Task: estimate the r2SCAN+rVV10 result for MgCp2 adsorbed on a free monolayer of WSe2 (not dissociated, surface concentration 0.66E14 cm-2).
Answer: net atoms-in-molecules (Bader) charge on the adsorbate 0.03 e and vacuum-level change caused by the adsorbate -0.18 eV